Calculated properties

Crystal; System; Functional; Remark; Transition level above valence band of β-Ga2O3 (+1/-1) [eV]
interstitial H defect near the a-SiO2/β-Ga2O3 interface with (-201) orientation; distance to interface 2 = 5.9 Å, in a-SiO2, CN(O) = 1 at q = +1, CN(Si) = 1 at q = -1; HISS; "one site in one model; includes a wider rearrangement of the stack; not converged with the cell's size; its depth differs with its charge; the same calculation in HSE06 missed its lab check"; 4.03